Computed values

Formula  System  Functional  Average DOS within approximately ±0.2 eV of the Fermi level [states/eV per atom]  Strain energy E_s [meV/atom]  Longitudinal stress in uniaxial tension (+) or compression (−) [GPa]
MAX-phase GaNb2C  -0.5% uniaxial deformation along [0001]  DFT-PBEsol  0.428  0.209  -1.035